amorphous InGaZnO4, In atom (bonded to 5 O; 2.65 Å from the defect) at interstitial H (charge -1; as a hydroxyl; nearest metals Zn at 2.4 Å, In at 2.6 Å, In at 2.6 Å, Zn at 2.8 Å and In at 3.2 Å) | r2SCAN meta-GGA (remark: not checked against measurements; a learned potential made the glass; it may ionize in a larger cell; metals trap two of the electrons, and in HSE06 such forms are almost never as stable as charge +1; includes a lasting rearrangement of the glass; without the cell's charged background, about 0.2 eV higher per unit of positive charge; with the core hole its sign may differ) | initial-state In 1s binding-energy shift (relative to its element's mean in the defect-free film) 0.12 eV | initial-state In 1s binding-energy shift (relative to the same atom without the defect) 0.29 eV
reaction Ru(dmbd)(CO)* → Ru(dmbd)* + CO* on Ru(0001), dmbd: 2,3-dimethylbutadiene | RPBE//rev-vdW-DF2 (remark: this method puts whole depositions too far uphill) | reaction energy (each species adsorbed separately) -0.71 eV
gas-phase reaction BMe2(O2CH) → BHMe2 + CO2 | transition-state theory on ωB97M-V//PBE0-D3(BJ) (remark: not checked against measurements) | log10 of the high-pressure rate constant in s⁻¹ (200 °C) -2.2 | log10 of the high-pressure rate constant in s⁻¹ (300 °C) 0.6 | log10 of the high-pressure rate constant in s⁻¹ (400 °C) 2.6
Ce-doped polar orthorhombic Hf$_{0.5}$Zr$_{0.5}$O$_2$ (Pca2₁) with Ce on 12.5% of cation sites, (111) film, -2% biaxial strain, one Hf$_{14}$Zr$_{14}$Ce$_4$O$_{64}$ SQS | HSE06 on r2SCAN+rVV10 geometries (remark: not checked against measurements) | theoretical band gap (counting any defect levels) 3.98 eV
•Si≡O_3 centre near the polar-face 4H-SiC/SiO$_2$ interface, 4.6 Å into the amorphous SiO2 from interface 1, the Si face, (0001), of 4H-SiC against SiO2, total charge 0, reaction: Si• + H2O → Si-OH + H | HISS + transition-state theory with a kT/h prefactor (remark: one path at one site in one model; a higher saddle may be missing; not checked against measurements) | log10 of the zero-point-corrected forward rate per second (at 125 °C) 1.9 | log10 of the zero-point-corrected forward rate per second (at 400 °C) 6.6 | log10 of the zero-point-corrected reverse rate per second (at 125 °C) -9.2 | log10 of the zero-point-corrected reverse rate per second (at 400 °C) 0.0
cubic niobium (Nb) (#229), substitutional Mg solute on the Nb site at a coherent (112) twin boundary, translated along the interface relative to the ideal geometry | r2SCAN meta-GGA (remark: not checked against measurements; the reference site may not be converged) | segregation energy (on the site nearest the fault plane, negative if bound) -0.106 eV
AlHI$_2$* → AlHI* + I* on the Al-terminated θ-CuAl$_2$(001) surface | r2SCAN+rVV10//rev-vdW-DF2 (remark: this method puts whole depositions too far uphill) | reaction energy (each species adsorbed separately) -0.04 eV
reaction HfF$_3$(OH)(g) + e⁻ → HfF$_2$(OH)⁺(g) + F(g) + 2e⁻ | r2SCAN-D4//ωB97X-D3(BJ) (remark: not checked against measurements) | thermochemical threshold energy at 0 K 14.37 eV
wurtzite GaN with Gd on 8.33% of the cation sites, (0001) film at +2% biaxial strain, one quasi-random Ga44Gd4N48 cell | DFT (PBEsol) (remark: not checked against measurements) | electromechanical coupling kt² 5.2 %
t-HfO$_2$ (110) slab in vacuum (P42/nmc, 7 cation layers), Miller indices referred to a 3.6 × 3.6 × 5.2 Å cell, clean surface, symmetry-constrained | r2SCAN+rVV10 (remark: not checked against measurements) | energy of the crystal that it was cut from relative to the bulk monoclinic (P21/c) phase 127.8 meV per cation
diamond cubic Si (Fd-3m), Zn on Si's site next to interstitial F, charge +1, spin 1, about Cs symmetry | PBEsol on HSE06 geometries (remark: the ground state is unsure; not fully relaxed; sensitive to the k-mesh) | net spin on all the F atoms 0.02 electrons | net spin on all the Si atoms 1.83 electrons | net spin on all the Zn atoms 0.16 electrons
orthorhombic Ge5 Ir3 Y2 (#72), r2SCAN-optimized geometry with lattice parameters c < a < b | DFT (PBEsol) | mean Fermi velocity 3.71 ×10⁵ m/s
Ti adatom on the mixed Si–Ti termination of C49-phase TiSi$_2$(001), unreconstructed surface | r2SCAN meta-GGA (remark: not checked against measurements; its lowest form is Ti on Si's site plus Si adatom; uses lower magnetic states in which it wasn't relaxed; this ideal face wouldn't be stable in equilibrium) | Vineyard attempt frequency (along [100]) 46 THz | magnitude of the saddle's imaginary frequency (along [100]) 2.5 THz
HfZrO4 (Pc), Fe on Hf's site, polar orthorhombic phase, Hf and Zr in alternate (001) planes, charge 0, spin 3, about C1 symmetry, nucleus: Zr with 7 O at 2.02 to 2.29 Å, 3.69 Å from the atom with the most spin | HSE06 hybrid DFT (remark: hardly checked against measurements for such a metal; a lower, rearranged state exists; the isotropic part is numerically unsure by about 3 MHz; the isotropic part lacks core polarization) | isotropic ⁹¹Zr hyperfine coupling a -1.48 MHz
gaseous Si2HCl5, name: pentachlorodisilane | PBE0-D3(BJ)//ωB97X-D3(BJ) (remark: not checked against measurements) | anion vertical detachment energy 2.60 eV
isolated AlN(10$\bar{1}$0) slab of 6 cation planes built from the P6_3mc wurtzite phase, (2×1) surface cell of 31 Å², 3 HF adsorbed per side | r2SCAN+rVV10 (remark: not checked against measurements) | spacing between cation layers 1 and 2 (counted from the surface, mean of both faces) 2.687 Å | spacing between cation layers 2 and 3 (counted from the surface, mean of both faces) 2.687 Å | spacing between cation layers 3 and 4 (counted from the surface, mean of both faces) 2.687 Å
Ge(OSiH$_3$)$_3$-SiH$_3$ + H$_2$O$_2$ reaction in water (Ge–Si bond oxidation, cluster model of SiGe under native oxide), 3 extra explicit H2O, [etchant] = 1 M, multistep oxidation pathway | LC-ωPBE-D3(BJ)/SMD//B3LYP-D4 (remark: this method missed its lab check; in ωB97M-V/SMD it lies below a neighboring minimum, so is no barrier from that side) | Gibbs energy of the first transition state relative to the separated reactants (Si-O forms and H transfer, 25 °C) 67.2 kJ/mol
α-Al2O3 (R-3c), Fe on Al's site, net spin 4 μB at charge +1 and 5 μB at charge 0, in a metastable form at charge +1 | HSE06 hybrid DFT | mass-weighted displacement ΔQ between the charge states (+1/0) 1.39 amu^½ Å | largest displacement of an atom between the charge states (+1/0) 0.13 Å
amorphous-phase Ga$_2$O$_3$, O atom (neighbours Ga at 1.83 Å (which has 4 O), Ga at 1.92 Å (3 O), Ga at 1.94 Å (4 O); 2.78 Å from the defect) at an O vacancy holding one H (charge 0; as H on metal; the missing O was bonded to 3 Ga; nearest metals Ga at 1.8 Å, Ga at 1.9 Å, Ga at 2.1 Å, Ga at 3.1 Å and Ga at 3.3 Å) | r2SCAN meta-GGA (remark: not checked against measurements; a learned potential made the glass; this form is never the stable one in HSE06) | isotropic ¹⁷O hyperfine coupling -40.8 MHz | principal ¹⁷O hyperfine value (smallest in size) -33.6 MHz | principal ¹⁷O hyperfine value (middle in size) -33.7 MHz | principal ¹⁷O hyperfine value (largest in size) -55.1 MHz
amorphous-phase In$_2$O$_3$, O atom (bonded to 3 In; 2.86 Å from the defect) at interstitial H (charge -1; as a hydroxyl; nearest metals In at 2.6 Å, In at 2.6 Å, In at 2.8 Å, In at 2.9 Å and In at 3.0 Å) | r2SCAN meta-GGA (remark: not checked against measurements; a learned potential made the glass; it may ionize in a larger cell; metals trap two of the electrons, and in HSE06 such forms are almost never as stable as charge +1; includes a lasting rearrangement of the glass; without the cell's charged background, about 0.2 eV higher per unit of positive charge; with the core hole its sign may differ) | initial-state O 1s binding-energy shift (relative to its element's mean in the defect-free film) 0.16 eV | initial-state O 1s binding-energy shift (relative to the same atom without the defect) 0.10 eV
pristine W(110), reaction AlMe3 → AlMe2* + Me* (AlMe3 = trimethylaluminium) at a full inhibitor layer of acetic acid (bound by AcOH → C2H3O2* + ½ H2; 7.4 per nm²), less one molecule per cell,, 1.48 nm² surface unit cell, gas-phase pressure of 10 Pa | transition-state theory on r2SCAN+rVV10 (remark: not checked against measurements; from a constrained structure, not a true saddle; the inhibitors move aside, over an unknown barrier; the product can fall back, so it assumes a further step that takes 1 s; the true top may be higher; with estimated vibrations) | log10 of the net rate per site in s⁻¹, ignoring competing reactions (150 °C) -22.7 | log10 of the net rate per site in s⁻¹, ignoring competing reactions (250 °C) -21.2 | log10 of the net rate per site in s⁻¹, ignoring competing reactions (350 °C) -20.2
amorphous multicomponent oxide with In, Ga and Zn cations in a mole ratio of 5:1:6, O atom (bonded to 1 In and 2 Zn; 2.78 Å from the defect) at an O vacancy holding one H (charge -1; as H on metal; the missing O was bonded to 2 In and 2 Zn; nearest metals Zn at 1.9 Å, In at 2.1 Å, In at 2.1 Å, Zn at 2.5 Å and In at 3.2 Å) | HSE06 on r2SCAN geometries (remark: such values missed their lab check; a learned potential made the glass; it may ionize in a larger cell; metals trap two of the electrons, and in HSE06 such forms are almost never as stable as charge +1) | quadrupole coupling C_Q of ¹⁷O 3.67 MHz
otherwise H-terminated Si(001)-(2×1), reaction SnH3* + H* → SnH2* + H2(g) (elimination from an adsorbed fragment; the group's H leaves with the other site's H) at the two atoms of one dimer (Ge-SnH3 and Ge-H), computational cell spanning 2.36 nm^2 | HSE06-D3(BJ)//r2SCAN+rVV10 with a ωB97M-V cluster correction (remark: not checked against measurements; the path's product lies well above the lowest) | reaction energy (to the separated products) 1.89 eV | reaction energy (to the adsorbed products, before desorption) 1.74 eV | desorption energy of the gaseous product 0.15 eV
beta-silicon nitride, selenium at the nitrogen position, on N bonded to 3 Si at 1.74 Å on average, magnetization 1 μB per cell at charge -2 and 0 μB per cell at charge -3 | HISS (remark: it has rearranged away from the named sites; one charge is never the lowest (negative U); the carrier changes its orbital on the way; one vibration describes it poorly; from an extrapolated curve; such barriers missed their lab check, and real ones can be far lower) | classical capture barrier from the configuration-coordinate curves (electron capture at charge -2) 0.29 eV